Simulation summary

When Li2CoSnS4 (I-42m) is calculated with GGA-PBEsol, the lowest ω_opt(Γ) (< 0 if imaginary) is 100.3 cm-1. We ran RPA@r2SCAN on MgRuPtAl (F-43m) and found that its E_f is -0.71 eV/atom. We ran HSE06 hybrid DFT on Ga4AlAs3N2 (C2) (at 4 GPa) and found that its unit cell dimension a is 11.21 angstrom, its b is 5.127 angstrom, its lattice parameter c is 8.027 angstrom, its theoretical density is 5.587 g/cm^3, its mean nearest-neighbour (NN) spacing is 2.087 angstrom and its shortest center-to-vertex distance in the Ga coordination polyhedron is 1.969 angstrom. We ran r2SCAN meta-GGA on cadmium mercury zinc sulfide (CdHg2ZnS4) (Cm) and found that its volume per atom is 24.1 Å³/atom. When Hf2WS3Se3 (P3m1) is calculated with rVV10 (remark: without LO-TO splitting), the top zone-centre optical mode is 328 cm-1. When Mn2GeSe4 (I-42m) is calculated with r2SCAN meta-GGA (remark: doubtful: it relaxed to a cell whose proportions differ from the given one's by over 8%), the E_f is -0.68 eV/atom. When dicobalt nitride (Pnnm) is calculated with WC, the computed electronic band gap is 0.00 eV. We ran r2SCAN+SOC on intermetallic BaZn2InSn (I-4m2) and found that its average DOS within approximately ±0.2 eV of the Fermi level is 0.356 states/eV per atom.